Computed values

Q: What does rev-vdW-DF2 give for the reaction Rh(cod)(Cp)* + O* → Rh(cyclo[CH2CH2CHCHCH2CHCHCH])(Cp)* + OH* on Rh(100) (cod: 1,5-cyclooctadiene) (remark: this method puts whole depositions too far uphill; an adsorbate's ring lies on the surface, and has nearly left its metal)?
A: The ΔE_rxn (species adsorbed separately) is -1.77 eV.

Q: What does rev-vdW-DF2//r²SCAN+rVV10 give for the reaction Pt(MeCp)Me3 → Pt(MeCp)Me2* + Me* (dissociative adsorption) on clean Cu(111) (in-plane supercell area 0.88 nm²) (remark: not checked against measurements; other bonds change too)?
A: The reaction energy from separated reactants to product is -1.34 eV.